Simulation summary

formula & case & method & remark & surface segregation energy from an interstitial site in bulk W, solute at its most stable site on either fracture surface (negative if bound) [eV] \\
\hline
C at the Σ19 (116)[1-10] symmetric tilt grain boundary in bcc W & one solute atom per 0.62 nm² & DFT-r2SCAN & not checked against measurements; the host has moments that may be an artifact & -3.61 \\